Simulation summary

Task: estimate the r2SCAN+rVV10 result for P21/c ZrO2 with 6.25% of the cations replaced by Ba, charge-balanced by O vacancies at 3.12% site concentration (clamped to the polar phase's (001) plane at -2% biaxial strain, in its own lowest orientation, one quasi-random Zr30Ba2O62 cell).
Answer: Born effective charge Z* of Ba (average) 2.90 e, Born effective charge Z* of Zr (average) 5.28 e and Born effective charge Z* of O (average) -2.65 e